Computed values

formula	space group	case	method	remark	result
aqueous conversion of [Ca(C5H7O2)(OH)(H2O)3] (distorted octahedral, singlet, ligand bound by 2 carbonyl O) to [Ca(C5H7O2)(OH)(H2O)4] (capped trigonal prismatic, singlet, ligand bound by 2 carbonyl O)	-	balanced by liquid water; ligand, in any protonation state: acetylacetonate	LC-ωPBE-D3(BJ)/SMD//B3LYP-D4 with no outer waters	not checked against measurements	standard free energy change ΔG° at 25 °C 9.1 kJ mol⁻¹
reaction chd* → cyclo[CH2CHCHCHCHCH]* + H* on Mo(110) precovered with 2.3 acac per nm²	-	1.75 nm² cell, acac: acetylacetonate, chd: 1,3-cyclohexadiene	rev-vdW-DF2	this method missed its lab check on clean surfaces' barriers; the layer has a lower arrangement that the search missed; any barrier to entering the layer is left out	transition-state energy relative to the gas-phase reactant -1.27 eV
amorphous gallium zinc oxide with an atomic Ga:Zn ratio of 1:1	-	O atom (bonded to 2 Ga and 1 Zn; 3.23 Å from the defect) (the higher in coupling of 2 such) at an O vacancy with one H 2.4 Å away (charge -1; as H on metal; the missing O was bonded to 1 Ga and 2 Zn; the metals nearest to the vacant site are Ga at 1.4 Å, Zn at 1.6 Å, Zn at 1.7 Å, Ga at 3.3 Å and Ga at 3.4 Å)	r²SCAN	such values missed their lab check; a learned potential made the glass; metals trap two of the electrons; the sign means little, as η is near 1	¹⁷O quadrupole coupling constant (C_Q) 5.60 MHz; electric field gradient asymmetry parameter 0.97
clean silicon (100) surface with p(2×2) dimer buckling	-	band of the C-C stretch of CH3 bonded to C (mixed with the rock of CH3 bonded to C; the highest in wavenumber of 3 such; 3 modes per cell) at the reacting site after the step Hf(NEtMe)4 → Hf(NEtMe)3* + NEtMe*, 1.2 nm² surface cell	PBEsol	the product may have lower forms	harmonic vibrational frequency (intensity-weighted average) 1039 cm⁻¹
diffusion of Ag along the Cu(111)–TaN(0001) coincidence boundary, with Ta-terminated WC-type TaN	-	4:3 heterointerface supercell, azimuthal angle 30°, misfit strain of -0.6% and -0.6% accommodated in TaN	PBEsol	the same calculation in r2SCAN missed its lab check; an idealized interface	activation energy for migration of the Ag–vacancy pair on Cu sites along [-101] 0.71 eV; activation energy for migration of the Ag–vacancy pair on Cu sites along [1-21] 0.71 eV
polar o-Hf0.5Zr0.5O2 with 6.25% of the cations replaced by Mg and 3.12% of the O sites left vacant as compensation	-	film constrained in plane to the (001) net of the polar phase, biaxially strained by +2%, own lowest-energy orientation, alloy modeled by one Hf15Zr15Mg2O62 SQS	LDA	not checked against measurements	energy relative to the polar orthorhombic Pca2_1 film -13.5 meV per formula unit
bixbyite Y2O3	-	substitutional Zr impurity at the Y site complexed with a substitutional Zr impurity at the Y site (Zr_Y–Zr_Y), charge -1, spin 1/2, on the Y site with 6 O at a mean 2.28 Å and the Y site with 6 O at a mean 2.28 Å, about C1 symmetry, nucleus: O with 2 Zr at 2.16 to 2.33 Å and 2 Y at 2.27 to 2.30 Å, 2.16 Å from the atom with the most spin	PBEsol on HSE06 geometries	-	Fermi contact hyperfine coupling a_iso of ¹⁷O -5.16 MHz; uniaxial hyperfine constant b of the oxygen-17 nucleus (A∥ = a + 2b) -2.86 MHz; ¹⁷O quadrupole coupling constant -0.81 MHz; site spin magnetisation (Voronoi-cell integration) 0.050 electrons
loss of one O atom from adsorbed CFO to the Ir(100) surface, leaving CF* and O*	-	-	harmonic transition-state theory on RPBE//rev-vdW-DF2	-	log10 k_f(200 °C) in s⁻¹ 2.8; log10 k_f(300 °C) in s⁻¹ 4.5; log10 k_f(400 °C) in s⁻¹ 5.7; log10(k_rev/s⁻¹) at 300 °C, per site at unit coverages 5.3
4H-SiC	P6_3mc	substitutional B impurity at the Si site complexed with a substitutional S impurity at the C site (B_Si–S_C), ground-state configuration in each charge state	HSE06	not checked against measurements	relaxation volume of the defect with charge 0 3.0 Å³; biaxial strain coefficient of the formation energy, (001) plane, tensile strain positive, charge state q = 0 -56 meV/%; lowest slope of formation energy vs. tensile strain among defect orientations, uniaxial stress along [100], charge 0 -26 meV/%; highest slope of formation energy vs. tensile strain among defect orientations, uniaxial stress along [100], charge 0 -14 meV/%
WO3	P2_1/c	interstitial Fe (Fe_i)	r2SCAN with HSE06 band edges	a lower state may be missing; less sure for a partly filled d or f shell; an unsure finite-size correction; a charge may not be stable; the host's gap is unsure	E(5+/4+) - E_VBM 0.80 eV; E_CBM - E(5+/4+) 2.30 eV
ScF3(100) at its fivefold site	-	ligand transfer F* + SiCl3(CH3) → Cl* + SiFCl2(CH3), which hands Cl to a top Sc atom (originally bonded to 5 F), 1.62 nm² cell	transition-state theory on rev-vdW-DF2//r2SCAN+rVV10	r2SCAN+rVV10 missed its lab check on barriers; the barrier may be largely the molecule's release from another site	log10(rate/s⁻¹) per free site, from the gas at 1 Torr and 150 °C 2.8; log10(rate/s⁻¹) per free site, from the gas at 1 Torr and 250 °C 2.3; log10(rate/s⁻¹) per free site, from the gas at 1 Torr and 350 °C 2.0; common logarithm of the elementary-step rate constant in s⁻¹ at 150 °C, referenced to the adsorbed state 7.9; common logarithm of the elementary-step rate constant in s⁻¹ at 250 °C, referenced to the adsorbed state 8.7; common logarithm of the elementary-step rate constant in s⁻¹ at 350 °C, referenced to the adsorbed state 9.2
clean bixbyite In2O3(111)	-	band of the Hf-Cl stretch of Cl bonded to Hf (the lower in wavenumber of 2 such; one mode per cell) at the reacting site after the step HfCl4 → HfCl3* + Cl*, 1.8 nm² surface cell	rev-vdW-DF2	not checked against measurements; the product may have lower forms	IR intensity per cell from the dynamic dipole normal to the surface 23 km/mol
Ge	Fd-3m	ordered alloy with S substituting for 1 of 16 Ge atoms, F-43m Ge15S cell, zero net charge, (111)[11-2] shear deformation with all other strains free to relax	r²SCAN	-	τ_true(γ = 1.4%) 0.41 GPa; τ_true(γ = 3.5%) 0.97 GPa; τ_true(γ = 7%) 1.70 GPa; τ_true(γ = 10.5%) 2.30 GPa; τ_true(γ = 14%) 2.83 GPa; τ_true(γ = 17.5%) 3.33 GPa
solid Fe(C8H7F3NOS)2(OtBu) (C8H7F3NOS has SMILES Cc1nc(C=C([O-])C(F)(F)F)sc1C)	-	2 formula units per primitive cell of the P-1 molecular crystal	r2SCAN-D4//rev-vdW-DF2	the same calculation in rev-vdW-DF2 missed its lab check on differences between like compounds; melting and decomposition are ignored; this method overstates metal-organics' vapor pressures, on average over tenfold; a very soft mode may overstate the entropy and pressure	log₁₀[p_vap(25 °C)/Pa] -8.1; log₁₀[p_vap(175 °C)/Pa] 1.4; log₁₀[p_vap(225 °C)/Pa] 3.2; log₁₀[p_vap(275 °C)/Pa] 4.7; T_sub at a vapor pressure of 1 Torr 467 K
reaction Ru(acac)3* → Ru(CH3C(O)CC(CH3)O)(acac)2* + H* on Al-terminated RuAl(100) precovered with 2.5 CH3 per nm²	-	1.61 nm² cell, acac: acetylacetonate	harmonic transition-state theory on RPBE//rev-vdW-DF2	any barrier to entering the layer is left out; may be too fast, as any rise to the separated fragments isn't counted	log10 of the probability of reaction per impinging gas molecule at 300 °C, provided the layer does not block it -25.7
GaAl3P4	P-43m	Li on Al's site, an ordered alloy	r²SCAN	the spin is unsure; this charge state isn't settled	m_loc(Li), q = 0, PAW-sphere projection 0.04 μB
bare Cu(110)	-	N atom (in NH2; bonded to 2 H, and to 2 Cu of the surface) of the adsorbed product of the step NH3 → NH2* + H* (NH3 dissociates at a bond to H), coverage 0.93 per nm²	r2SCAN on r2SCAN+rVV10 geometries	the product may have lower forms	atoms-in-molecules (AIM) charge on N in the ground state -1.25 e; final-state Bader charge of N, including the core-hole charge -1.26 e; increase in the adsorbate's Bader electron population with the core hole (an overestimate of the charge transfer) 0.52
lone F ad-atom directly on GaAs(110), with no layer in between	-	-	r2SCAN+rVV10	this method missed its lab check on barriers	lowest hopping diffusion barrier 0.887 eV
Cl diffusion into the Ni/Si-terminated NiSi(111) surface	-	axes b < a < c, 1.3 Cl atoms/nm², from its most stable site on the surface to that 2.15 to 4.3 Å deep	r2SCAN+rVV10 + harmonic transition-state theory on rescaled rev-vdW-DF2 geometries and vibrations	not checked against measurements; a whole plane shifted sideways, so it may depend on the slab's size; rough, as the saddle is mainly a motion of other atoms; the saddle leads to a state with a displaced host atom	lg(k/s⁻¹) at 200 °C -67.1; lg(k/s⁻¹) at 300 °C -53.3; lg(k/s⁻¹) at 400 °C -43.6
interstitial Sb in amorphous Ta4N	-	initial guess: largest voids, structure relaxed, mean across sites	PBEsol on r2SCAN geometries	the same calculation in r2SCAN missed its lab check; a learned potential made the glass; the glass settled further at some sites; other atoms move most in some hops; single hops understate the barrier to diffusion	migration barrier of the lowest-energy single hop, relative to its starting site 2.24 eV; solution energy at the saddle point of the lowest-barrier hop, relative to bulk Sb 2.03 eV
α-AlF3(01-12) at the hexacoordinated surface site	-	ligand transfer F* + Al(C2H5)3 → C2H5* + AlF(C2H5)2, which hands C2H5 to a top Al atom (originally bonded to 6 F), 1.92 nm² supercell	r2SCAN+rVV10	not checked against measurements	adsorption energy before reaction (negative if bound) -2.03 eV; final-state energy before desorption, relative to the separated reactants -1.52 eV; reaction energy from the separated reactants to the separated products, in the surface's lowest form found -0.06 eV
AlH(CH3)2 adsorbed on Al/Sc-terminated Al3Sc(111) precovered with 4.3 N(CH3)2 per nm²	-	1.16 nm² cell	rev-vdW-DF2	this method missed its lab check on clean surfaces; an adsorbed state may be short-lived; it binds differently on the clean surface	E_ads − E_ads(clean surface), positive if weaker 0.07 eV
amorphous indium gallium oxide with an atomic In:Ga ratio of 1:1	-	O atom (bonded to 2 In and 1 Ga; 3.12 Å from the defect) at an O vacancy (charge 0; the missing O was bonded to 1 In and 2 Ga; nearest metals Ga at 1.5 Å, Ga at 1.7 Å, In at 2.3 Å, In at 3.5 Å and In at 3.6 Å)	r²SCAN	not checked against measurements; a learned potential made the glass; with the core hole its sign may differ	initial-state oxygen 1s core-electron binding energy minus its mean value in the film without defects 0.36 eV; change in the atom's initial-state O 1s binding energy on introducing the defect 0.07 eV
OH-terminated α-cristobalite SiO2(101) with 4.9 single Si-OH groups per nm²	-	band of the rock of CH3 bonded to N (mixed with the antisymmetric N-C stretch of CH3 bonded to N; torsion of OH bonded to Si; the 2nd highest in wavenumber of 3 such; 9 modes per cell) at the reacting site after the step Hf-O-H* + Hf(NMe2)4 → Hf-O-Hf(NMe2)3* + HNMe2 (earlier: HfCl4 binds at O-H and loses Cl as HCl, then H2O replaces the grafted group's Cl with OH, releasing HCl (three times)), 1.6 nm² surface cell	r2SCAN+rVV10	such values missed their lab check in r2SCAN+rVV10; the product may have lower forms	min. harmonic freq. in the band 1081 cm⁻¹; highest harmonic frequency in the band 1175 cm⁻¹